Relaxed structures from a DFT study of an O vacancy near the interface of amorphous SiO2 on β-Ga2O3(010)

They can include metastable forms and reference structures, such as a clean host or a free molecule. Learned potentials proposed many of the starting structures, and made any amorphous part.

A periodic cell (Ga64O175Si40), relaxed in r2SCAN:
279
Lattice="12.2476 0 0 -2.7362 11.2917 0 0 0 24.9266" pbc="T T T"
O 1.238 3.099 0.145
O 8.756 5.123 0.348
Ga 9.818 6.707 0.443
O 9.952 2.716 0.456
Ga 6.75 5.121 0.537
O 7.679 10.497 0.534
Ga 0.23 4.529 0.61
Ga 4.119 0.925 0.681
O 6.124 1.343 0.833
O 5.275 4.191 0.769
O 4.614 7.039 0.8
O 8.431 8.049 0.754
O 3.976 9.611 0.771
O 1.136 6.097 0.881
O 2.221 0.648 1.008
O 0.561 8.796 1.002
Ga 5.575 10.355 0.982
Ga -2.155 11.201 0.994
Ga 2.898 6.4 1.219
O -1.487 6.794 2.033
O -0.716 4.114 2.192
Ga 0.425 7.434 2.213
Ga 2.893 9.536 2.201
O -2.214 9.769 2.181
O 0.005 1.168 2.304
O 3.784 2.126 2.321
Ga 4.48 3.821 2.295
O 6.954 5.902 2.292
O 6.358 8.932 2.341
Ga 7.102 1.522 2.417
O 7.849 3.211 2.388
Ga 9.764 3.372 2.404
Ga 5.678 7.209 2.415
O 1.797 10.959 2.366
O 8.385 0.191 2.49
Ga 1.894 1.761 2.457
O 3.168 5.115 2.501
O 2.445 7.7 2.512
Ga 8.292 9.065 2.471
Ga 9.892 6.545 3.686
Ga -1.063 9.919 3.696
Ga 11.28 0.876 3.806
O 10.044 2.232 3.849
O 1.532 2.956 3.842
Ga 0.28 4.281 3.76
Ga 7.253 4.56 3.759
O 9.261 4.795 3.751
O 0.873 6.032 3.837
O 8.619 7.866 3.84
O 0.039 8.475 3.785
O 4.002 9.614 3.786
O 2.281 0.377 3.884
Ga 4.311 0.667 3.913
O 6.129 1.289 3.936
O 5.434 3.988 3.884
O 4.738 6.911 3.936
Ga 5.808 10.219 3.927
O 7.848 10.426 3.87
Ga 2.884 6.287 4.009
Ga 1.854 1.703 5.349
O 3.758 1.979 5.28
O -0.675 4.006 5.313
O -1.452 6.694 5.289
Ga 0.376 7.317 5.34
Ga 3.043 9.32 5.306
O -2.044 9.693 5.29
O 0.013 1.07 5.369
O 7.757 3.158 5.374
Ga 9.73 3.407 5.366
Ga 4.403 3.705 5.412
O 7.043 5.683 5.352
Ga 5.803 7.03 5.439
O 2.365 7.582 5.406
O 6.373 8.819 5.359
Ga 8.367 9.079 5.369
O 1.77 10.651 5.358
O 8.344 0.057 5.451
Ga 7.108 1.418 5.471
O 3.155 5.069 5.456
O 9.988 2.158 6.824
Ga 0.371 4.182 6.815
O 9.233 4.686 6.829
Ga 9.787 6.462 6.819
O 8.594 7.861 6.826
Ga -1.071 9.825 6.846
Ga 11.242 0.834 6.876
O 1.607 2.819 6.876
Ga 7.216 4.452 6.861
O 0.909 5.953 6.888
O 0.117 8.437 6.895
O 4 9.482 6.875
Ga 5.812 10.102 6.898
O 7.852 10.377 6.884
O 2.415 0.261 6.975
O 6.038 1.137 6.96
O 5.369 3.866 6.985
Ga 2.928 6.247 6.974
O 4.798 6.803 6.955
Ga 4.383 0.141 7.096
Ga 1.869 1.612 8.342
O 7.726 3.042 8.339
Ga 9.748 3.301 8.313
O -0.66 3.914 8.308
Ga 8.337 9.045 8.329
Ga 2.777 9.464 8.338
O 8.303 0.025 8.415
O 0.033 0.944 8.402
O 7.099 5.646 8.384
O -1.486 6.606 8.385
Ga 0.368 7.196 8.415
O 2.346 7.58 8.404
O 6.333 8.789 8.386
O -2.058 9.604 8.392
Ga 7.023 1.337 8.499
O 3.15 5.049 8.476
Ga 5.82 6.977 8.496
Ga 4.436 3.725 8.623
O 3.798 1.909 8.655
O 9.322 4.536 9.747
O 8.51 7.766 9.744
O 10.094 2.062 9.819
O 1.437 2.731 9.845
Ga 0.285 4.156 9.839
Ga 5.744 10.082 9.822
Ga 11.26 0.703 9.922
Ga 7.359 4.344 9.871
O 0.89 5.877 9.932
Ga 2.896 6.314 9.947
Ga 9.717 6.361 9.88
O 3.863 9.611 9.873
Ga -1.077 9.681 9.947
O 7.806 10.316 9.883
O 2.345 0.15 9.999
O 4.793 6.875 9.999
O -0.045 8.213 10.002
O 6.001 1.116 10.056
O 5.516 4.087 10.095
Ga 4.181 0.794 10.28
O 7.855 3.071 11.219
Ga 1.689 1.674 11.341
Ga 9.723 3.166 11.281
O 3.464 5.077 11.342
O 2.373 7.558 11.318
Ga 8.098 8.744 11.263
O -0.678 3.823 11.419
Ga 5.307 5.72 11.361
O 7.245 5.692 11.396
O 9.911 9.553 11.382
O 8.171 0.092 11.469
O 6.249 9.097 11.461
Ga 3.045 9.222 11.494
O 0.036 0.79 11.601
Ga 7.021 1.526 11.588
O 3.514 1.904 11.617
Ga 0.576 7.161 11.623
O 9.861 6.169 11.689
O 1.611 10.463 11.769
Ga 3.348 3.597 12.281
Si 8.423 6.246 12.47
Si 5.541 10.129 12.546
Si -2.26 10.73 12.492
O 1.557 3.2 12.601
O -0.013 8.54 12.683
Si 0.211 4.173 12.793
O 0.534 5.716 12.781
O 8.123 7.781 12.807
O 9.791 2.268 12.87
O 4.104 9.565 12.927
O -0.726 11.078 12.878
O 5.888 1.552 12.973
Si 0.553 9.991 12.969
O 5.106 6.25 13.123
O 9.034 10.397 13.704
O 4.55 3.765 13.767
O 8.541 5.326 13.794
O 6.428 10.58 13.796
O -0.487 3.513 14.084
Si 5.708 2.557 14.178
Si 10.472 2.537 14.29
Si 4.546 5.42 14.342
O 7.039 3.349 14.502
O 1.087 10.034 14.495
Si 7.775 10.844 14.641
O 2.99 5.573 14.802
O 10.783 1.101 14.992
Si 8.269 4.273 14.981
O 9.518 3.335 15.311
O 5.112 1.813 15.454
O 5.512 5.488 15.602
O 1.288 7.539 15.592
Si 1.263 9.16 15.849
O 7.689 9.927 15.949
Si 2.312 6.359 16.071
O 7.919 4.979 16.382
O 7.083 7.416 16.451
O 2.675 9.584 16.505
O 5.187 9.231 16.574
Si 6.636 5.899 16.686
O 3.577 7.118 16.755
Si 6.752 8.942 16.814
Si 4.652 2.017 16.977
O 0.146 9.539 16.958
O 3.126 1.5 17.053
O 1.609 5.296 17.103
Si 3.814 8.67 17.181
O 4.729 3.579 17.412
O 5.591 1.184 17.995
O 6.121 5.611 18.197
O 0.818 1.919 18.284
O 10.539 2.206 18.384
O 6.976 9.13 18.384
O 8.777 11.02 18.443
Si 2.334 1.421 18.46
O 7.984 2.047 18.531
Si -0.012 9.715 18.566
Si 5.277 4.347 18.75
Si 1.083 5.499 18.653
O -0.528 5.415 18.765
O 3.71 8.654 18.802
Si 11.739 1.268 18.905
O 1.589 6.996 18.953
O -1.157 8.678 19.008
O -0.473 11.199 18.966
Si 6.532 1.754 19.19
Si 9.27 2.72 19.237
O 9.385 4.325 19.369
O 1.338 9.484 19.428
Si 7.857 10.029 19.359
O 3.108 2.359 19.514
O 6.067 3.249 19.641
Si 2.358 8.242 19.612
O 4.089 4.834 19.721
O 1.603 4.468 19.802
Si 10.558 5.31 19.892
O 9.834 6.718 20.135
Si 10.151 8.281 20.243
O 8.756 9.054 20.248
Si 2.986 3.776 20.301
O 6.48 0.72 20.416
O 6.925 10.884 20.36
O 11.683 1.215 20.543
O 9.286 2.157 20.758
O 2.65 7.839 21.132
Si 10.197 0.892 21.198
O -0.999 4.897 21.317
O -1.385 8.679 21.638
Si 5.76 0.389 21.838
O 4.25 0.953 21.811
O 3.217 3.423 21.862
O 3.226 10.112 22.158
Si 2.863 8.589 22.545
O 10.104 0.629 22.738
Si 3.446 2.024 22.758
O -0.21 2.916 22.846
Si 11.118 4.24 22.774
O 6.555 1.213 22.971
O 1.927 1.451 22.962
O 9.543 3.832 22.956
O 4.093 7.749 23.245
Si -1.865 8.739 23.167
O 8.831 9.311 23.34
O 1.523 8.445 23.442
O 10.347 7.268 23.777
Si 0.785 2.119 23.851
O -0.864 9.71 23.986
O 6.397 6.287 24.053
O 4.091 2.222 24.193
O -0.861 5.023 24.174
Si 5.308 7.441 24.238
O 6.238 8.828 24.309
Si 7.033 1.558 24.428
O 7.515 3.131 24.398
O -0.132 0.89 24.496
Ga 10.22 0.947 24.484
Si 9.021 3.718 24.456
Si 0.717 9.453 24.48
O 1.549 10.796 24.459
Si 7.831 9.1 24.567
O 8.355 0.629 24.771

A periodic cell (Ga64O175Si40, charge -1, net moment 1 μB), relaxed in r2SCAN:
279
Lattice="12.2476 0 0 -2.7362 11.2917 0 0 0 24.9266" pbc="T T T"
O 1.224 3.125 0.135
O 8.729 5.099 0.328
O 9.947 2.698 0.451
Ga 6.752 5.257 0.543
Ga 9.805 6.677 0.47
Ga 0.142 4.487 0.644
O 7.913 10.535 0.566
Ga 4.103 0.912 0.68
O 3.889 9.621 0.736
O 6.137 1.292 0.816
O 5.423 4.137 0.773
O 4.781 7.126 0.845
O 8.449 8.049 0.776
Ga 2.823 6.281 0.948
O 2.182 0.627 0.999
O 0.625 8.822 1.022
Ga 5.493 10.308 1.001
Ga -2.236 11.221 0.992
O 0.929 6.04 1.059
O -1.551 6.808 2.075
Ga 4.474 3.848 2.231
O -0.784 4.067 2.233
Ga 0.421 7.424 2.223
Ga 2.805 9.46 2.162
O -2.201 9.788 2.213
O -0.019 1.195 2.306
O 3.78 2.137 2.284
O 7.002 5.946 2.327
Ga 7.078 1.515 2.407
Ga 1.888 1.767 2.43
O 7.845 3.193 2.406
Ga 9.732 3.33 2.428
O 3.167 5.118 2.422
Ga 5.697 7.25 2.44
O 6.376 8.991 2.353
O 1.789 10.957 2.361
O 8.371 0.19 2.477
O 2.443 7.625 2.458
Ga 8.312 9.086 2.488
Ga 7.236 4.573 3.741
Ga 9.846 6.537 3.71
Ga -1.051 9.924 3.7
Ga 11.28 0.883 3.818
O 1.519 2.959 3.824
O 5.429 3.989 3.849
Ga 0.262 4.287 3.761
O 9.236 4.778 3.798
O 0.054 8.48 3.791
O 3.985 9.605 3.752
O 2.279 0.389 3.882
Ga 4.304 0.664 3.901
O 6.117 1.289 3.934
O 10.008 2.201 3.885
O 0.863 6.017 3.897
Ga 2.882 6.294 3.901
O 4.748 6.919 3.944
O 8.591 7.879 3.867
Ga 5.792 10.228 3.916
O 7.85 10.441 3.904
Ga 1.853 1.727 5.323
O 3.756 1.987 5.269
O -0.69 3.992 5.32
O -1.467 6.699 5.299
Ga 0.379 7.306 5.333
Ga 3.044 9.309 5.28
O -2.039 9.698 5.299
O 0.021 1.077 5.379
O 7.739 3.151 5.404
Ga 9.71 3.41 5.369
Ga 4.398 3.72 5.373
O 3.159 5.086 5.41
O 7.034 5.681 5.36
Ga 5.797 7.032 5.441
O 2.369 7.577 5.398
O 6.364 8.826 5.377
Ga 8.362 9.093 5.376
O 1.768 10.645 5.351
O 8.323 0.054 5.451
Ga 7.092 1.417 5.467
O 9.979 2.155 6.836
Ga 0.361 4.185 6.809
O 9.224 4.686 6.849
Ga 9.78 6.464 6.825
O 8.589 7.867 6.837
Ga -1.069 9.824 6.849
Ga 11.241 0.84 6.877
O 1.606 2.828 6.869
Ga 7.202 4.45 6.853
O 0.904 5.951 6.901
Ga 2.923 6.251 6.924
O 0.114 8.432 6.899
O 3.989 9.483 6.869
Ga 5.803 10.097 6.888
O 7.85 10.384 6.899
O 2.423 0.257 6.993
O 6.024 1.134 6.963
O 5.356 3.868 6.968
O 4.794 6.807 6.959
Ga 4.383 0.123 7.081
Ga 1.867 1.623 8.324
Ga 9.741 3.305 8.311
O -0.663 3.911 8.311
Ga 8.336 9.048 8.331
Ga 2.773 9.46 8.332
O 8.298 0.02 8.416
O 0.034 0.948 8.406
O 7.716 3.038 8.354
O 7.09 5.641 8.39
O -1.49 6.604 8.395
Ga 0.366 7.196 8.41
O 2.34 7.583 8.404
O 6.332 8.789 8.395
O -2.057 9.606 8.401
Ga 7.019 1.331 8.493
O 3.145 5.06 8.456
Ga 5.816 6.977 8.491
Ga 4.428 3.738 8.602
O 3.788 1.926 8.664
O 10.089 2.061 9.826
O 1.437 2.73 9.844
Ga 0.285 4.155 9.836
O 9.316 4.533 9.756
O 8.509 7.766 9.751
Ga 5.739 10.074 9.817
Ga 11.259 0.705 9.923
Ga 7.347 4.338 9.867
O 0.887 5.876 9.939
Ga 2.892 6.322 9.921
Ga 9.713 6.359 9.884
O 3.859 9.612 9.875
O 7.808 10.317 9.896
O 2.348 0.146 10.016
O 4.788 6.881 9.995
O -0.047 8.208 10.01
Ga -1.075 9.678 9.951
O 6 1.113 10.056
O 5.502 4.087 10.092
Ga 4.178 0.807 10.256
O 7.845 3.076 11.231
Ga 1.694 1.664 11.331
Ga 9.717 3.174 11.278
O 3.453 5.081 11.332
Ga 5.294 5.722 11.349
O 2.378 7.553 11.317
Ga 8.097 8.749 11.264
O -0.677 3.821 11.42
O 7.231 5.693 11.397
O 9.916 9.546 11.392
O 8.17 0.093 11.476
O 6.246 9.095 11.463
Ga 3.042 9.219 11.494
O 0.042 0.785 11.608
Ga 7.018 1.525 11.584
O 3.519 1.895 11.619
Ga 0.583 7.154 11.62
O 9.849 6.159 11.697
O 1.612 10.45 11.79
Ga 3.351 3.595 12.258
Si 8.407 6.245 12.469
Si 5.537 10.127 12.546
Si -2.255 10.726 12.499
O 1.562 3.194 12.597
O -0.005 8.521 12.703
Si 0.217 4.167 12.789
O 0.537 5.71 12.786
O 8.118 7.781 12.808
O 9.788 2.276 12.87
O 4.103 9.56 12.93
O -0.723 11.061 12.9
O 5.89 1.549 12.975
Si 0.557 9.975 12.985
O 5.087 6.263 13.111
O 4.556 3.773 13.749
O 9.032 10.398 13.71
O 8.514 5.324 13.795
O 6.425 10.572 13.8
O -0.478 3.504 14.083
Si 5.701 2.557 14.173
Si 10.474 2.54 14.287
Si 4.544 5.423 14.33
O 7.039 3.328 14.526
O 1.09 10.022 14.514
Si 7.772 10.844 14.642
O 2.995 5.573 14.817
O 10.775 1.103 14.991
Si 8.264 4.268 14.983
O 9.525 3.345 15.308
O 5.077 1.82 15.442
O 5.524 5.487 15.58
O 1.301 7.538 15.622
Si 1.28 9.16 15.871
O 7.69 9.938 15.957
Si 2.328 6.357 16.092
O 7.921 4.979 16.384
O 7.086 7.419 16.419
O 2.699 9.579 16.519
O 5.206 9.239 16.63
Si 6.639 5.905 16.67
O 3.598 7.115 16.77
Si 6.773 8.937 16.827
Si 4.635 2.033 16.968
O 0.177 9.55 16.99
O 3.111 1.515 17.061
O 1.626 5.294 17.123
Si 3.827 8.664 17.213
O 4.721 3.597 17.395
O 5.582 1.201 17.979
O 6.114 5.63 18.178
O 0.821 1.918 18.307
O 10.539 2.191 18.372
O 7.044 9.082 18.394
O 8.79 11.014 18.445
Si 2.341 1.432 18.481
O 7.978 2.05 18.505
Si 0.014 9.722 18.599
Si 5.272 4.365 18.733
Si 1.085 5.502 18.669
O -0.526 5.407 18.762
O 3.713 8.641 18.831
Si 11.738 1.263 18.912
O 1.582 7.003 18.962
O -1.145 8.694 19.019
O -0.439 11.21 18.992
Si 6.528 1.768 19.174
Si 9.267 2.709 19.221
O 9.384 4.313 19.347
Si 7.881 10.022 19.372
O 3.116 2.384 19.517
O 1.352 9.476 19.476
O 6.071 3.268 19.616
O 4.089 4.856 19.705
Si 2.367 8.225 19.654
O 1.606 4.479 19.824
Si 10.541 5.314 19.875
O 9.798 6.723 20.056
Si 10.161 8.27 20.245
Si 2.999 3.799 20.313
O 8.792 9.089 20.29
O 6.92 10.875 20.346
O 6.477 0.737 20.398
O 11.67 1.21 20.546
O 9.27 2.143 20.737
Si 10.181 0.884 21.198
O 2.675 7.781 21.158
O -1.04 4.94 21.316
O -1.356 8.585 21.645
Si 5.754 0.38 21.817
O 4.265 0.993 21.798
O 3.255 3.456 21.867
O 3.178 10.092 22.068
Si 2.904 8.578 22.555
O 10.089 0.629 22.737
Si 3.467 2.051 22.765
O -0.175 2.961 22.787
Si 11.098 4.245 22.763
O 1.943 1.493 22.939
O 9.535 3.801 22.937
O 6.582 1.122 22.973
O 4.207 7.861 23.233
Si -1.841 8.684 23.174
O 8.862 9.278 23.326
O 1.57 8.433 23.457
Si 0.794 2.162 23.821
O 10.343 7.226 23.802
O 6.482 6.402 24.026
O -0.831 9.653 23.97
O 4.099 2.232 24.204
O -0.911 4.99 24.181
Si 5.371 7.535 24.29
Si 7.066 1.488 24.424
O 7.545 3.04 24.35
Si 9.007 3.689 24.442
O 6.288 8.961 24.393
O 1.531 10.814 24.421
O -0.121 0.945 24.452
Ga 10.237 0.943 24.491
Si 0.746 9.442 24.479
Si 7.906 9.136 24.6
O 8.39 0.549 24.78

A periodic cell (Ga64O175Si40), relaxed in r2SCAN:
279
Lattice="12.2476 0 0 -2.7362 11.2917 0 0 0 24.9266" pbc="T T T"
O 1.219 3.085 0.155
O 9.95 2.73 0.442
O 8.763 5.13 0.357
Ga 6.74 5.102 0.542
Ga 9.78 6.74 0.494
O 7.635 10.504 0.538
Ga 0.227 4.544 0.584
Ga 4.117 0.913 0.67
O 6.11 1.362 0.827
O 5.252 4.189 0.776
O 4.603 7.042 0.8
O 8.397 8.068 0.783
O 3.978 9.625 0.811
O 1.123 6.11 0.891
O 2.22 0.662 1.01
O 0.521 8.796 0.997
Ga 5.571 10.382 0.999
Ga -2.15 11.199 0.995
Ga 2.883 6.418 1.222
O -1.506 6.828 2.068
O -0.723 4.145 2.173
Ga 0.408 7.459 2.232
O -2.232 9.786 2.195
O -0.009 1.18 2.292
Ga 4.454 3.847 2.304
O 6.944 5.909 2.286
Ga 2.909 9.552 2.252
O 1.783 10.963 2.342
Ga 7.095 1.553 2.406
Ga 1.863 1.802 2.429
O 3.773 2.138 2.361
O 7.835 3.244 2.371
Ga 9.752 3.418 2.388
Ga 5.671 7.217 2.407
O 6.327 8.948 2.365
O 8.357 0.206 2.515
O 3.151 5.144 2.516
O 2.437 7.724 2.513
Ga 8.264 9.091 2.492
Ga 0.271 4.334 3.742
O 9.252 4.832 3.743
Ga 9.871 6.585 3.716
Ga -1.082 9.957 3.712
Ga 4.293 0.707 3.847
Ga 11.227 0.897 3.774
O 10.018 2.271 3.827
O 1.521 2.995 3.823
Ga 7.246 4.584 3.765
O 0.858 6.085 3.837
O 0.046 8.533 3.798
O 2.267 0.431 3.883
O 6.11 1.336 3.924
O 5.416 4.017 3.886
O 4.731 6.941 3.931
O 8.586 7.894 3.863
O 3.941 9.66 3.87
O 7.817 10.447 3.871
Ga 2.87 6.364 4.013
Ga 5.768 10.221 3.953
O -0.055 1.097 5.34
Ga 1.753 1.736 5.316
O 7.758 3.205 5.342
O -0.686 4.053 5.29
O 7.022 5.712 5.349
O -1.457 6.745 5.305
O -2.058 9.723 5.297
Ga 7.142 1.459 5.435
O 3.754 2.037 5.355
Ga 9.728 3.452 5.354
Ga 4.396 3.813 5.416
Ga 5.785 7.061 5.441
Ga 0.368 7.372 5.362
O 2.349 7.656 5.42
O 6.329 8.852 5.382
Ga 8.344 9.116 5.393
Ga 2.968 9.43 5.418
O 1.729 10.796 5.393
O 8.334 0.073 5.468
O 3.132 5.141 5.459
Ga 4.252 0.786 6.811
O 9.966 2.198 6.808
O 1.558 2.863 6.828
Ga 0.346 4.242 6.804
O 9.233 4.725 6.816
Ga 9.779 6.503 6.835
O 8.565 7.88 6.831
Ga -1.066 9.865 6.849
O 2.324 0.335 6.903
Ga 11.188 0.847 6.862
O 6.092 1.194 6.933
Ga 7.229 4.492 6.867
O 0.897 6.003 6.885
O 0.13 8.491 6.918
Ga 5.757 10.111 6.935
O 7.83 10.39 6.879
O 5.378 3.904 6.972
Ga 2.912 6.322 6.998
O 4.782 6.859 6.959
O 3.892 9.596 6.997
Ga 1.8 1.637 8.289
O 7.744 3.082 8.32
Ga 9.755 3.325 8.318
O -0.655 3.931 8.305
Ga 8.322 9.063 8.343
O 8.334 0.047 8.429
O -0.012 0.968 8.378
O 3.8 1.901 8.428
O 7.092 5.672 8.388
O -1.481 6.622 8.387
Ga 0.373 7.221 8.443
O 2.332 7.61 8.445
O 6.327 8.807 8.396
O -2.072 9.611 8.377
Ga 7.069 1.366 8.487
O 3.151 5.065 8.459
Ga 5.811 7.001 8.504
Ga 2.699 9.57 8.525
Ga 4.439 3.743 8.608
O 9.334 4.554 9.748
O 10.093 2.08 9.822
O 1.486 2.728 9.793
Ga 0.312 4.138 9.834
O 8.527 7.777 9.76
O 2.303 0.115 9.929
Ga 11.26 0.718 9.93
Ga 7.368 4.356 9.877
O 0.899 5.863 9.935
Ga 9.742 6.376 9.899
Ga -1.107 9.647 9.943
Ga 5.767 10.111 9.859
O 7.812 10.331 9.881
Ga 4.255 0.484 10.046
O 6.033 1.17 10.004
Ga 2.894 6.3 9.958
O 4.788 6.874 10.003
O -0.094 8.17 10.047
O 3.936 9.579 9.964
O 5.521 4.077 10.074
Ga 1.795 1.589 11.245
O 7.871 3.083 11.226
Ga 9.745 3.179 11.297
O 3.487 5.041 11.334
O 2.383 7.519 11.349
Ga 8.114 8.735 11.295
O 3.634 1.806 11.374
O -0.615 3.769 11.415
Ga 5.304 5.735 11.366
O 7.236 5.699 11.388
O 9.904 9.546 11.397
O 8.178 0.104 11.492
O 6.29 9.121 11.503
O 0.08 0.793 11.572
Ga 7.007 1.536 11.557
Ga 3.091 9.166 11.565
O 9.86 6.128 11.708
Ga 0.589 7.109 11.663
O 1.628 10.362 11.802
Ga 3.497 3.462 12.129
O 1.684 3.112 12.521
Si 8.416 6.224 12.479
Si -2.246 10.744 12.487
Si 5.561 10.148 12.578
O -0.03 8.468 12.73
Si 0.335 4.075 12.767
O 0.611 5.63 12.779
O 8.141 7.759 12.83
O -0.696 11.044 12.85
O 9.832 2.286 12.887
O 5.917 1.517 12.975
O 4.147 9.548 12.986
Si 0.554 9.922 12.982
O 5.09 6.266 13.121
O 4.628 3.736 13.688
O 9.049 10.431 13.706
O 8.483 5.288 13.787
O 6.443 10.613 13.824
O -0.344 3.402 14.064
Si 5.751 2.522 14.179
Si 10.545 2.537 14.296
Si 4.554 5.372 14.307
O 1.071 9.986 14.514
O 7.114 3.233 14.571
Si 7.794 10.852 14.662
O 3.011 5.507 14.807
O 10.79 1.104 15.034
Si 8.304 4.239 14.994
O 9.632 3.406 15.299
O 5.078 1.805 15.435
O 5.542 5.407 15.558
O 1.311 7.489 15.596
Si 1.267 9.108 15.86
O 7.709 9.903 15.949
Si 2.344 6.312 16.066
O 7.939 4.955 16.388
O 7.06 7.385 16.404
O 2.679 9.541 16.513
O 5.2 9.226 16.591
Si 6.638 5.863 16.655
O 3.612 7.083 16.738
Si 6.764 8.91 16.801
Si 4.638 1.997 16.963
O 0.15 9.479 16.974
O 3.118 1.468 17.056
O 1.641 5.26 17.109
Si 3.83 8.635 17.179
O 4.706 3.558 17.406
O 5.59 1.167 17.975
O 6.109 5.591 18.165
O 0.822 1.884 18.307
O 10.543 2.151 18.387
O 7.015 9.064 18.372
Si 2.34 1.388 18.469
O 7.987 2.006 18.525
O 8.794 10.972 18.454
Si 1.093 5.468 18.647
Si -0.004 9.678 18.577
Si 5.272 4.329 18.731
O -0.519 5.384 18.742
O 3.721 8.61 18.801
Si 11.745 1.221 18.916
O 1.592 6.966 18.957
O -1.148 8.648 19.035
O -0.462 11.164 18.973
Si 6.527 1.733 19.173
Si 9.273 2.676 19.232
O 9.393 4.281 19.35
O 1.351 9.457 19.434
Si 7.867 9.979 19.359
O 3.116 2.329 19.52
O 6.075 3.233 19.617
Si 2.366 8.212 19.611
O 4.094 4.811 19.719
O 1.606 4.439 19.801
Si 10.565 5.271 19.867
O 9.838 6.674 20.128
Si 2.991 3.752 20.297
Si 10.151 8.238 20.258
O 8.757 9.014 20.269
O 6.921 10.839 20.348
O 6.464 0.707 20.409
O 11.679 1.167 20.554
O 9.283 2.118 20.756
O 2.653 7.822 21.136
Si 10.187 0.846 21.195
O -0.985 4.846 21.284
O -1.396 8.621 21.662
Si 5.757 0.379 21.836
O 4.245 0.938 21.821
O 3.217 3.408 21.863
O 3.225 10.103 22.165
Si 2.856 8.578 22.545
O 10.081 0.582 22.738
Si 11.123 4.215 22.749
Si 3.442 2.013 22.76
O -0.235 2.87 22.846
O 9.539 3.84 22.946
O 6.553 1.215 22.966
O 1.924 1.442 22.972
Si -1.874 8.726 23.187
O 4.081 7.736 23.251
O 1.516 8.436 23.445
O 8.824 9.303 23.36
O 10.345 7.272 23.836
Si 0.774 2.101 23.855
O -0.871 9.721 23.976
O -0.82 5.022 24.119
O 6.39 6.271 24.061
O 4.085 2.218 24.198
Si 5.301 7.428 24.236
O 6.224 8.815 24.3
Si 7.021 1.578 24.422
O 7.505 3.155 24.393
Si 9.019 3.734 24.446
O -0.142 0.868 24.497
Ga 10.208 0.954 24.473
Si 0.706 9.445 24.478
O 1.544 10.786 24.454
Si 7.806 9.105 24.574
O 8.342 0.658 24.785
